Calculated properties

| crystal | space group | theory | remark | result |
|---|---|---|---|---|
| ordered Mg0.5Hg0.5MnTe2 | Pm | r²SCAN | not the ground state | volume 33.3 Å³ per atom |
| Ag-La-Cu-Ga compound AgLaCuGa2 | I-4m2 | MACE-MPA-0 (machine-learned potential) | - | lowest optical phonon frequency at Γ (imaginary shown as negative) 45.36 1/cm |
| Ge4STe3 | R-3m | MGGAC | - | calculated band gap 0.20 eV |
| NaLiCuPS4 | I-4 | PET-OMAD-S+D3(BJ) (machine-learned potential) | doubtful: it relaxed to a cell whose proportions differ from the given one's by over 8% | heat of formation -0.82 eV per atom |